Compound & Symmetry & System & Method & Remark & Result \\
\hline
tetragonal MgAl₂Se₄ & P-42m & S_Se center, 1-in-16 replacement & hybrid DFT (HSE06) & - & unit-cell parameter a 5.442 Å; c-axis length 5.942 Å; average distance from the dopant site to its 3 nearest neighbors 2.345 Å; per-atom volume change ΔV/V_0 -0.892 % \\
triclinic In₂Ga₅Sb₇ & P1 & neutral Liᵢ center, 28-atom host supercell, chemical potentials taken from the elemental phases & hybrid DFT (HSE06) & doubtful: it includes the strain energy of another functional's geometry & energy of formation 0.04 eV \\
trigonal PbAl₂ZrO₆ & P-3m1 & (11-20) facet, 3.4 Å thick film & DFT (r2SCAN) & - & ionisation energy 5.23 eV \\
CaMnAsH & P4/nmm & neutral H vacancy, 32-atom cell, from the pure elements & MACE-MPA-0 (machine-learned potential) & - & energy of formation 0.76 eV \\
monoclinic KTlTeSe₄ & Cm & neutral Vac_Te center, 28-site supercell & DFT (r2SCAN) & - & average outward movement of the atoms coordinating the defect site 0.183 Å; largest displacement of a host atom 1.921 Å \\
rhombohedral ordered Cd₀.₅Zn₀.₅In₂O₄ & R3m & neutral Vac_In center (4-fold site), 28-atom host supercell, chemical potentials taken from the elemental phases & SevenNet-0 (machine-learned potential) & - & energy of formation 7.04 eV \\
TaNb2Ge6 & C222 & (001) surface, 20.2 Å film & DFT-PBEsol & - & specific surface energy 1.97 J m⁻² \\
zinc-blende InAs & - & Mn_In center, 6.25% Mn doping & PBEsol+DMFT & - & maximum dynamically screened moment of a d shell in the paramagnetic state 4.521 μB; max. instantaneous d moment 4.583 μB \\
orthorhombic Sr₂AgGa₄Ge₃ & C222 & As_Ge center (4-fold site), 1-in-9 replacement & DFT (LDA) & - & average DOS within approximately ±0.4 eV of the Fermi level 0.336 states/eV per atom \\
tetragonal ZrVRh₆ & P4/mmm & Mo_V center, 1-in-4 replacement & r2SCAN+SOC & - & energy of substitution 0.50 eV \\
Ni6Zn2N & - & (111) film, about 12 Å thick (on the ordered crystal's own axes), with Cu for the outermost Ni & N12 & - & calculated energy gap 0.00 eV \\
rhombohedral B₂PSb & R3m & (11-20) facet, 8.6 Å thick film & vdW-DF-cx & doubtful: it includes the strain energy of another functional's geometry & specific surface energy 1.40 J m⁻² \\
monoclinic InSb₃SeSTe₄ & Pm & - & HSEsol & doubtful: it includes the strain energy of another functional's geometry & ΔH_mix relative to InSb₃S₂Te₄ (Pm) and InSb₃Se₂Te₄ (Pm) 1.312 meV/atom \\
monoclinic Ni₃GeSi₂ & P2₁/m & - & hybrid DFT (HSE06) & - & average DOS within approximately ±0.4 eV of the Fermi level 0.235 states/eV per atom \\
Ti2MoIr3Si3 & Amm2 & - & PET-OMat-S (machine-learned potential) & - & mean atomic volume 14.5 Å^3/atom \\
monoclinic Cs₂InBr₃Cl₂ & Cm & - & PET-OMat-S+D3(BJ) (machine-learned potential) & - & shear modulus (VRH average) 3.65 GPa; Young's modulus (Voigt–Reuss–Hill average) 9.78 GPa; Γ-point frequency of the computational cell's topmost phonon branch 295.3 cm⁻¹; ΔH_mix relative to Cs₂InCl₅ (I4mm) and Cs₂InBr₅ (I4mm) 1.624 meV/atom; Poisson's ratio (Voigt–Reuss–Hill average) 0.341; longitudinal sound velocity v_l (polycrystalline) 2.032 km/s \\